With rev-vdW-DF2//r2SCAN+rVV10, we obtain for the reaction H2O(g) → OH* + H* (dissociative adsorption; OH goes to the Ge adatom and H to the Ge rest atom) at an adatom and the nearest rest atom (bare Ge and bare Ge) on clean Ge(111)-2×2 with adatoms (1.66 nm² cell) (remark: r2SCAN+rVV10 missed its lab check on barriers) a barrier height referenced to the adsorbed state of 0.67 eV, a ΔETS with reactants at infinite separation as reference of 0.43 eV and an Ea,rev of 0.90 eV.
With HSE06 ΔSCF on r2SCAN+rVV10 geometries, we obtain for a Mo atom (in Cl2MoO2; bonded to 2 O and 2 Cl, and to Cl of the surface) of reacted MoO2Cl2 (turned into Cl3MoO2 (with Cl from the slab, on Si)) on dimerized (100) surface of Si0.5Ge0.5 with (2×1) periodicity and one chlorine atom adsorbed on each dimer atom (coverage 0.82 per nm²) (remark: not checked against measurements; one random arrangement of the alloy; other products may be lower; less sure, as electrons probably drifted into a level that the hole pulls down; less sure for a transition metal in a compound) a binding-energy shift ΔEB of the Mo 3d5/2 level from that of Mo bound to 2 O and 2 Cl in gaseous MoO2Cl2 of -2.48 eV.